{"compound": "freestanding (001)-oriented monoclinic Hf0.5Zr0.5O2 (P21/c) thin film with a thickness of 6 cation layers", "system": "Hf/Zr alternating planes, 2×1 cell, bare surfaces, 2 Gd_Hf and 1 V_O per 53 Å² cell, dopants in the central layers", "method": "r2SCAN+rVV10", "remark": "not checked against measurements; the k-mesh can miss a band edge; 4f levels left out", "ionisation energy at the face with the higher vacuum level before doping [eV]": 7.23, "vacuum level minus VBM at the face whose vacuum level was lower before doping [eV]": 7.36, "electron affinity of the surface that had the higher vacuum level before doping [eV]": 3.94, "electron affinity on the side that had the lower vacuum level in the undoped film [eV]": 4.07, "computed electronic band gap (counting any surface states) [eV]": 3.29}
{"compound": "a free-standing (010) film of 6 cation layers cut from polar orthorhombic (Pca21) Hf0.5Zr0.5O2", "system": "polar axis c, Hf and Zr in alternate planes, 2×1 cell, bare, doped with 2 N for O and 1 O vacancy per 53 Å² cell, dopants in the second cation layer", "method": "one-shot HSE06 on r2SCAN+rVV10 orbitals and geometries", "remark": "not checked against measurements; the k-mesh can miss a band edge", "ionisation potential of the dopant-side surface [eV]": 8.40, "E_vac − E_VBM at the far surface [eV]": 8.74, "χ (dopant-side surface) [eV]": 3.79, "E_vac − E_CBM at the far surface [eV]": 4.13, "computed electronic band gap (counting any surface states) [eV]": 4.61}
{"compound": "freestanding (001)-oriented monoclinic HfO2 (P21/c) thin film with a thickness of 6 cation layers", "system": "(2×1) slab cell, clean, 1 La-for-Hf and 1 F-for-O substitutions per 53 Å² surface unit cell, dopants at the slab centre", "method": "one-shot HSE06 on r2SCAN+rVV10 orbitals and geometries", "remark": "not checked against measurements; the k-mesh can miss a band edge", "ionization energy (IE) on the side with the higher vacuum energy [eV]": 8.18, "ionization energy (IE) on the side with the lower vacuum energy [eV]": 7.83, "EA (higher-vacuum-level surface) [eV]": 3.04, "EA (lower-vacuum-level face) [eV]": 2.69, "computed electronic band gap (counting any surface states) [eV]": 5.14}
{"compound": "unsupported 8-cation-layer (101) slab cleaved from ferroelectric o-ZrO2 (Pca21)", "system": "polar c axis, 1 O adsorbed as peroxide per 37 Å² cell on each surface", "method": "HSE06 on r2SCAN+rVV10 geometries", "remark": "not checked against measurements; it may have no barrier to the lower form; only metastable; the k-mesh can miss a band edge", "ionisation energy EI on the P+ side [eV]": 4.59, "IP on the negative side of the polarization [eV]": 7.67, "EA of the positively polarized surface [eV]": 1.86, "EA (negative polar face) [eV]": 4.95, "computed electronic band gap (counting any surface states) [eV]": 2.73}
{"compound": "free-standing α-Ga2O3 in the corundum structure (R-3c, (10-10) slab, thickness = 9 cation layers)", "system": "indices based on a 5.0 × 5.0 × 13.4 Å unit cell, bare surfaces", "method": "r2SCAN+rVV10", "remark": "the same calculation in HSE06 missed its lab check; the k-mesh can miss a band edge", "ionisation energy from the bulk band edge (mean of both faces) [eV]": 7.81}
{"compound": "a free-standing (101) film of 5 cation layers cut from tetragonal (P42/nmc) HfO2", "system": "indexed on a 3.6 × 3.6 × 5.2 Å cell, with 5 H2O taken up on each face per 45 Å² cell", "method": "one-shot HSE06 on r2SCAN+rVV10 orbitals and geometries", "remark": "this method missed its lab check; it may have no barrier to the lower form; some molecules are loosely bound and turn easily; sensitive to the arrangement of H; only metastable; the k-mesh can miss a band edge", "ionisation energy from the bulk band edge (mean of both faces) [eV]": 6.33}
{"compound": "free-standing (0001) La2O3 slab (hexagonal, P-3m1) comprising 6 cation layers", "system": "orientation referred to a 3.9 × 3.9 × 6.1 Å cell, 2×2 in-plane repeat, clean slab, 2 Sr replacing La and 1 O vacancy per 53 Å² lateral cell, dopants at the surface cation layer", "method": "one-shot HSE06 on r2SCAN+rVV10 orbitals and geometries", "remark": "not checked against measurements; the k-mesh can miss a band edge", "ionisation potential of the dopant-side surface [eV]": 5.87, "E_vac − E_VBM at the far surface [eV]": 6.12, "χ (dopant-side surface) [eV]": 1.90, "E_vac − E_CBM at the far surface [eV]": 2.15, "computed electronic band gap (counting any surface states) [eV]": 3.97}
{"compound": "freestanding (-111)-oriented monoclinic ZrO2 (P21/c) thin film with a thickness of 6 cation layers", "system": "with 2 H2O taken up on each face, doped with 1 La for Zr and 1 interstitial H per 44 Å² cell, dopants in the middle layers", "method": "r2SCAN+rVV10", "remark": "not checked against measurements; sensitive to the arrangement of H; the k-mesh can miss a band edge", "ionization energy (IE) on the side with the higher vacuum energy [eV]": 6.66, "ionization energy (IE) on the side with the lower vacuum energy [eV]": 6.30, "EA (higher-vacuum-level surface) [eV]": 2.72, "EA (lower-vacuum-level face) [eV]": 2.36, "computed electronic band gap (counting any surface states) [eV]": 3.95}
{"compound": "freestanding (-111)-oriented monoclinic ZrO2 (P21/c) thin film with a thickness of 6 cation layers", "system": "dopants in the surface cation layer: 1 Si for Zr in a bare 2×1 cell of 89 Å²", "method": "r2SCAN+rVV10", "remark": "not checked against measurements; the k-mesh can miss a band edge", "ionisation potential of the dopant-side surface [eV]": 7.24, "E_vac − E_VBM at the far surface [eV]": 6.84, "χ (dopant-side surface) [eV]": 3.34, "E_vac − E_CBM at the far surface [eV]": 2.94, "computed electronic band gap (counting any surface states) [eV]": 3.90}
{"compound": "free-standing TiO2(110) thin film (rutile, P42/mnm, 6 cation layers)", "system": "p(2×1), clean surfaces, 1 Si on Ti sites per 38 Å², dopants one cation layer below the surface", "method": "r2SCAN+rVV10", "remark": "not checked against measurements; the k-mesh can miss a band edge", "ionisation potential of the dopant-side surface [eV]": 7.60, "E_vac − E_VBM at the far surface [eV]": 7.50, "χ (dopant-side surface) [eV]": 5.37, "E_vac − E_CBM at the far surface [eV]": 5.26, "computed electronic band gap (counting any surface states) [eV]": 2.23}
{"compound": "unsupported 6-cation-layer (111) slab cleaved from ferroelectric o-ZrO2 (Pca21)", "system": "c-polarized, +P face with 1 extra OH⁻ and −P face with 1 extra H⁺, doped 1 Sr for Zr with 1 O vacancy per 46 Å² cell, dopants at the −P surface", "method": "r2SCAN+rVV10", "remark": "not checked against measurements; includes a lasting rearrangement of the host; sensitive to the arrangement of H; the k-mesh can miss a band edge", "ionisation energy EI on the P+ side [eV]": 6.53, "IP on the negative side of the polarization [eV]": 5.30, "EA of the positively polarized surface [eV]": 2.58, "EA (negative polar face) [eV]": 1.36, "computed electronic band gap (counting any surface states) [eV]": 3.94}
{"compound": "a free-standing (111) film of 5 cation layers cut from cubic (fluorite, Fm-3m) CeO2", "system": "with 5 HF taken up on each face per 51 Å² cell", "method": "r2SCAN+rVV10", "remark": "the same calculation in HSE06 missed its lab check; some molecules are loosely bound and turn easily; sensitive to the arrangement of H; the k-mesh can miss a band edge", "ionisation energy from the bulk band edge (mean of both faces) [eV]": 8.04}
{"compound": "6-cation-layer free-standing (10-10) slab of hexagonal wurtzite GaN (P63mc)", "system": "bare 2×1 supercell of 33 Å² with 1 In substituting for Ga, dopants at mid-film", "method": "one-shot HSE06 on r2SCAN+rVV10 orbitals and geometries", "remark": "not checked against measurements; the k-mesh can miss a band edge", "ionization energy (IE) on the side with the higher vacuum energy [eV]": 6.49, "ionization energy (IE) on the side with the lower vacuum energy [eV]": 6.39, "EA (higher-vacuum-level surface) [eV]": 3.74, "EA (lower-vacuum-level face) [eV]": 3.64, "computed electronic band gap (counting any surface states) [eV]": 2.75}
{"compound": "unsupported 6-cation-layer (100) slab cleaved from ferroelectric o-ZrO2 (Pca21)", "system": "calcium substituted for zirconium in the outermost cation layer, 1 Ca and 1 oxygen vacancy per 51 Å² (1×2) cell, bare surfaces, polar axis along c", "method": "r2SCAN+rVV10", "remark": "not checked against measurements; the doped film is only metastable; the k-mesh can miss a band edge", "ionisation potential of the dopant-side surface [eV]": 6.90, "E_vac − E_VBM at the far surface [eV]": 7.59, "χ (dopant-side surface) [eV]": 2.89, "E_vac − E_CBM at the far surface [eV]": 3.58, "computed electronic band gap (counting any surface states) [eV]": 4.01}
{"compound": "freestanding (001)-oriented monoclinic ZrO2 (P21/c) thin film with a thickness of 6 cation layers", "system": "Al,F co-doped 2×1 cell, 1 Al on Zr and 1 F on O per 54 Å² cell, bare, dopants in the second cation layer", "method": "one-shot HSE06 on r2SCAN+rVV10 orbitals and geometries", "remark": "not checked against measurements; the k-mesh can miss a band edge", "ionisation potential of the dopant-side surface [eV]": 8.82, "E_vac − E_VBM at the far surface [eV]": 8.86, "χ (dopant-side surface) [eV]": 3.27, "E_vac − E_CBM at the far surface [eV]": 3.31, "computed electronic band gap (counting any surface states) [eV]": 5.55}
{"compound": "a free-standing (110) film of 2 cation layers cut from α-PbO2-type (Pbcn) GeO2", "system": "indexed on a 4.3 × 5.3 × 4.8 Å cell, bare", "method": "one-shot HSE06 on r2SCAN+rVV10 orbitals and geometries", "remark": "this method missed its lab check; the k-mesh can miss a band edge", "ionisation energy from the bulk band edge (mean of both faces) [eV]": 9.14}
{"compound": "a free-standing (100) film of 8 cation layers cut from rock salt (Fm-3m) ZnO", "system": "2×2 cell, with 4 H2O taken up on each face per 36 Å² cell", "method": "one-shot HSE06 on r2SCAN+rVV10 orbitals and geometries", "remark": "this method missed its lab check; sensitive to the arrangement of H; the k-mesh can miss a band edge", "ionisation energy from the bulk band edge (mean of both faces) [eV]": 6.84}
{"compound": "6-cation-layer free-standing (10-10) slab of hexagonal wurtzite ZnO (P63mc)", "system": "2×1 cell, bare, In–N codoped (1 In for Zn, 1 N for O) per 34 Å² cell, dopants in the outermost cation layer", "method": "r2SCAN+rVV10", "remark": "not checked against measurements; the k-mesh can miss a band edge", "ionisation potential of the dopant-side surface [eV]": 5.82, "E_vac − E_VBM at the far surface [eV]": 5.90, "χ (dopant-side surface) [eV]": 4.76, "E_vac − E_CBM at the far surface [eV]": 4.84, "computed electronic band gap (counting any surface states) [eV]": 1.06}
{"compound": "a free-standing (110) film of 4 cation layers cut from α-PbO2-type (Pbcn) SnO2", "system": "indexed on a 4.7 × 5.7 × 5.2 Å cell, with 2 HF taken up on each face per 39 Å² cell", "method": "one-shot HSE06 on r2SCAN+rVV10 orbitals and geometries", "remark": "this method missed its lab check; sensitive to the arrangement of H; the k-mesh can miss a band edge", "ionisation energy from the bulk band edge (mean of both faces) [eV]": 9.78}
{"compound": "6-cation-layer free-standing (100) slab of C2/m θ-Al2O3", "system": "per face, 3 O removed and 2 N added, repeated 1 times, per 33 Å² cell, 2×1 periodicity, orientation indexed to a = 11.8 Å, b = 2.9 Å, c = 5.6 Å", "method": "one-shot HSE06 on r2SCAN+rVV10 orbitals and geometries", "remark": "this method missed its lab check; the k-mesh can miss a band edge", "ionisation energy from the bulk band edge (mean of both faces) [eV]": 9.59}
{"compound": "free-standing α-Al2O3 in the corundum structure (R-3c, (0001) slab, thickness = 7 cation layers)", "system": "indexed on a 4.8 × 4.8 × 13.0 Å cell, 2×2 supercell, clean, 1 Ga substituting for Al per 78 Å² cell in the second cation layer", "method": "one-shot HSE06 on r2SCAN+rVV10 orbitals and geometries", "remark": "not checked against measurements; the k-mesh can miss a band edge", "ionisation potential of the dopant-side surface [eV]": 7.46, "E_vac − E_VBM at the far surface [eV]": 7.48, "χ (dopant-side surface) [eV]": 1.23, "E_vac − E_CBM at the far surface [eV]": 1.25, "computed electronic band gap (counting any surface states) [eV]": 6.22}
{"compound": "free-standing (0001) La2O3 slab (hexagonal, P-3m1) comprising 6 cation layers", "system": "indexing cell 3.9 × 3.9 × 6.1 Å, 2×2 surface supercell, bare faces, 1 Y-for-La substitution per 53 Å² cell, centrally placed dopants", "method": "one-shot HSE06 on r2SCAN+rVV10 orbitals and geometries", "remark": "not checked against measurements; the k-mesh can miss a band edge", "ionization energy (IE) on the side with the higher vacuum energy [eV]": 6.45, "ionization energy (IE) on the side with the lower vacuum energy [eV]": 6.33, "EA (higher-vacuum-level surface) [eV]": 1.05, "EA (lower-vacuum-level face) [eV]": 0.93, "computed electronic band gap (counting any surface states) [eV]": 5.40}
{"compound": "a free-standing (0001) film of 4 cation layers cut from hexagonal (P-3m1) La2O3", "system": "indexed on a 3.9 × 3.9 × 6.1 Å cell, 2×2 cell, with 2 × (O added as a peroxide) on each face per 53 Å² cell", "method": "HSE06 on r2SCAN+rVV10 geometries", "remark": "not checked against measurements; the k-mesh can miss a band edge", "ionisation energy (mean of both faces) [eV]": 6.12, "χ (mean of both faces) [eV]": 1.02, "computed electronic band gap (counting any surface states) [eV]": 5.10}
{"compound": "a free-standing (110) film of 6 cation layers cut from rutile (P42/mnm) TiO2", "system": "2×1 cell, bare, doped with 1 Sr for Ti and 1 O vacancy per 38 Å² cell, dopants in the second cation layer", "method": "r2SCAN+rVV10", "remark": "not checked against measurements; the k-mesh can miss a band edge", "ionisation potential of the dopant-side surface [eV]": 8.00, "E_vac − E_VBM at the far surface [eV]": 7.66, "χ (dopant-side surface) [eV]": 5.66, "E_vac − E_CBM at the far surface [eV]": 5.32, "computed electronic band gap (counting any surface states) [eV]": 2.34}
{"compound": "unsupported 6-cation-layer (001) slab cleaved from ferroelectric o-ZrO2 (Pca21)", "system": "P along [001], 1×2 supercell, 2 each of OH⁻ on the (+) polar surface and H⁺ on the (−) polar surface, Zr-site doping with 2 Dy plus 1 O vacancy per 53 Å² supercell, Dy in cation layer 1 counted from the (+) surface", "method": "r2SCAN+rVV10", "remark": "not checked against measurements; includes a lasting rearrangement of the host; sensitive to the arrangement of H; the k-mesh can miss a band edge; 4f levels left out", "ionisation energy EI on the P+ side [eV]": 6.69, "IP on the negative side of the polarization [eV]": 5.52, "EA of the positively polarized surface [eV]": 2.87, "EA (negative polar face) [eV]": 1.70, "computed electronic band gap (counting any surface states) [eV]": 3.82}
{"compound": "a free-standing (-111) film of 6 cation layers cut from monoclinic (P21/c) ZrO2", "system": "2×1 cell, bare, doped with 2 Y for Zr and 1 O vacancy per 89 Å² cell, dopants in the middle layers", "method": "r2SCAN+rVV10", "remark": "not checked against measurements; the k-mesh can miss a band edge", "ionization energy (IE) on the side with the higher vacuum energy [eV]": 6.85, "ionization energy (IE) on the side with the lower vacuum energy [eV]": 6.71, "EA (higher-vacuum-level surface) [eV]": 3.05, "EA (lower-vacuum-level face) [eV]": 2.90, "computed electronic band gap (counting any surface states) [eV]": 3.81}
{"compound": "a free-standing (100) film of 6 cation layers cut from polar orthorhombic (Pca21) Hf0.5Zr0.5O2", "system": "polar axis c, Hf and Zr in alternate planes, 1×2 cell, bare, doped with 2 Lu for Hf and 1 O vacancy per 51 Å² cell, dopants in the middle layers", "method": "r2SCAN+rVV10", "remark": "not checked against measurements; the k-mesh can miss a band edge; 4f levels left out", "ionisation energy at the face with the higher vacuum level before doping [eV]": 7.46, "vacuum level minus VBM at the face whose vacuum level was lower before doping [eV]": 7.65, "electron affinity of the surface that had the higher vacuum level before doping [eV]": 3.40, "electron affinity on the side that had the lower vacuum level in the undoped film [eV]": 3.59, "computed electronic band gap (counting any surface states) [eV]": 4.06}
{"compound": "7-cation-layer free-standing (0001) slab of hexagonal wurtzite GaN (P63mc)", "system": "2×2 cell (35 Å²), OH⁻ on the +P face and H⁺ on the −P face, 3 each, 1 Sc-for-Ga substitution(s) in the outermost cation layer at the +P surface", "method": "one-shot HSE06 on r2SCAN+rVV10 orbitals and geometries", "remark": "not checked against measurements; sensitive to the arrangement of H; the k-mesh can miss a band edge", "ionisation energy EI on the P+ side [eV]": 5.80, "IP on the negative side of the polarization [eV]": 4.66, "EA of the positively polarized surface [eV]": 2.74, "EA (negative polar face) [eV]": 1.60, "computed electronic band gap (counting any surface states) [eV]": 3.06}